Q: What does r2SCAN+rVV10 give for tetragonal ZrO<sub>2</sub>:La,Ta (P42/nmc, 6.25% La and 6.25% Ta relative to all cations) (in-plane lattice fixed to the polar phase's (001) plane at -2% biaxial strain, most stable orientation of this phase, one Zr<sub>28</sub>La<sub>2</sub>Ta<sub>2</sub>O<sub>64</sub> special quasirandom structure)?
A: The effective coordination number of La is 7.9, the mean bond length of La is 2.408 Å, the effective coordination number of Zr is 6.6, the mean bond length of Zr is 2.147 Å, the effective coordination number of Ta is 4.6 and the mean bond length of Ta is 1.939 Å.

Task: estimate the PBEsol on HSE06 geometries result for an Al<sub>Zr</sub> center in ordered Hf<sub>0.5</sub>Zr<sub>0.5</sub>O<sub>2</sub> (Pc, #7) (polar orthorhombic phase, Hf and Zr in alternate (001) planes, charge +1, spin 1, about C1 symmetry, nucleus: O with 2 Zr at 2.00 to 2.25 Å and 1 Hf at 2.13 Å, 2.69 Å from the atom with the most spin) (remark: a lower, rearranged state exists).
Answer: isotropic ¹⁷O hyperfine coupling a -3.20 MHz, axial ¹⁷O hyperfine coupling b (A∥ = a + 2b) -5.63 MHz, quadrupole coupling eQVzz/h of ¹⁷O 1.48 MHz and net spin on the atom (in its Voronoi cell) 0.073 electrons

Task: estimate the HISS result for H_i in a-Ga<sub>2</sub>O<sub>3</sub> (remark: a learned potential made the glass; not checked against measurements; some of its traps are shallow in r2SCAN, and may ionise in a larger cell).
Answer: standard deviation over sites of the energy as a hydroxyl beside two trapped electrons less that as a hydride (charge -1) 0.52 eV

Q: What does r2SCAN+rVV10//rev-vdW-DF2 give for the elementary step Al(N(CH<sub>3</sub>)<sub>2</sub>)3* + NiCl<sub>2</sub>* → Al(N(CH<sub>3</sub>)<sub>2</sub>)3Cl* + NiCl* on NiAl(110) with mixed Al/Ni termination (remark: the same calculation in rev-vdW-DF2 missed its lab check; only an estimate, as no saddle converged)?
A: The activation barrier from the separately adsorbed reactants is 1.08 eV.

Q: What does r2SCAN+rVV10 give for a gain peak (mostly the symmetric B-H stretch of BH2 bonded to Si) in the infrared difference spectrum (after less before, reacting groups only, field normal to the surface, 20 cm-1 line width) of the step BH3(g) → BH2* + H* (at two bonded surface atoms (bare Si and bare Si)) on Si(110) covered with hydrogen except at the reacting site (cell area 1.3 nm²) (remark: not checked against measurements; this method's intensities are noisy on Si and Ge, and weak ones by twofold or more; the product may have lower forms)?
A: The infrared intensity gained (per cell, as that of one line of the same height) is 35 km/mol.

Task: estimate the transition-state theory on optB88-vdW//r2SCAN+rVV10 (no better than guessing on published processes) result for the initial uptake of bis(cyclopentadienyl)ruthenium after the inhibitor 3-hexyne (100 Pa; a full layer wherever it stays) on bare Ru(0001) versus amorphous SiO2 with 4.1 OH per nm² (precursor at 10 Pa) (remark: r2SCAN+rVV10 missed its lab check on sticking probabilities; first steps on ideal surfaces, not a film's selectivity; one patch of a glass that a learned potential made; the slab has a lower form; this approach missed its lab check on selectivity; uptake on Ru(0001) is rough).
Answer: log10 of the uptake rate on Ru(0001) over that on SiO2 (150 °C) -16.2, log10 of the uptake rate on Ru(0001) over that on SiO2 (250 °C) -14.0 and log10 of the uptake rate on Ru(0001) over that on SiO2 (350 °C) -12.5

Task: estimate the PBEsol result for a 3-atom Mo cluster on monolayer WS2 (unreacted with the surface) (remark: the same calculation in r2SCAN+rVV10 missed its lab check; the flat form isn't level).
Answer: energy of the heaped or upright form less the flat-lying form 0.10 eV

Task: estimate the ωB97X-D3(BJ) result for gaseous Pd(OAc) (name: (acetato)palladium).
Answer: Pd-O distance (center to ligand) 2.168 Å and O-Pd-O angle 61 degrees